DFT results

cyclic CH₂CHCHCH₂CHCHCHCH adsorbed on the Cu(111) surface; rev-vdW-DF2 (remark: this method missed its lab check on binding energies); harmonic Gibbs free energy of adsorption at 10 Pa and 200 °C: 0.51 eV; harmonic Gibbs free energy of adsorption at 10 Pa and 300 °C: 0.78 eV; harmonic Gibbs free energy of adsorption at 10 Pa and 400 °C: 1.05 eV
WO₃ on W(110); rev-vdW-DF2 (remark: this method missed its lab check on binding energies); harmonic Gibbs free energy of adsorption at 10 Pa and 200 °C: -4.67 eV; harmonic Gibbs free energy of adsorption at 10 Pa and 300 °C: -4.40 eV; harmonic Gibbs free energy of adsorption at 10 Pa and 400 °C: -4.13 eV
CH₃CHNCH₃ adspecies on the Al termination of CuAl₂(001) (theta phase); r²SCAN+rVV10//rev-vdW-DF2 (remark: the same calculation in rev-vdW-DF2 missed its lab check on binding energies); harmonic Gibbs free energy of adsorption at 10 Pa and 200 °C: -1.01 eV; harmonic Gibbs free energy of adsorption at 10 Pa and 300 °C: -0.72 eV; harmonic Gibbs free energy of adsorption at 10 Pa and 400 °C: -0.43 eV
Al(CH2CHCH2)I2 adsorbed on Al/Rh-terminated RhAl(110); rev-vdW-DF2 (remark: this method missed its lab check on binding energies; some starts fell apart, so it may be short-lived); harmonic Gibbs free energy of adsorption at 10 Pa and 200 °C: -2.00 eV; harmonic Gibbs free energy of adsorption at 10 Pa and 300 °C: -1.70 eV; harmonic Gibbs free energy of adsorption at 10 Pa and 400 °C: -1.40 eV